First-principles data

At the r2SCAN+rVV10 level, a T-phase (P42/nmc) ZrO2 (112) film with 8 layers of metal ions and vacuum on both sides (Miller indices referred to a 3.6 × 3.6 × 5.2 Å cell, under +1.5% biaxial strain, clean surfaces) (remark: not checked against measurements; it may have no barrier to the lower form; only metastable) shows a surface energy per unit area (mean of both faces, relative to the equally strained crystal) of 1.93 J/m2, a total energy minus that of the strain-free bulk P21/c structure of 649.0 meV per cation, an energy relative to the most stable structure found for this film of 62 meV per cation and an absolute value of the vacuum-level discontinuity across the film of 0.00 eV.